Calculations on orthorhombic ordered Sn0.5Ge0.5O (Cmc21, no. 36) with GW (G0W0 from PBE) yield a calculated band gap of 2.00 eV.
With LDA, we obtain for cubic Laves phase LaAl2 (4.5 GPa) a calculated band gap of 0.00 eV. In the lab, LaAl2 (Fd-3m) at ambient pressure shows a band gap of 0 eV (a metal, no gap).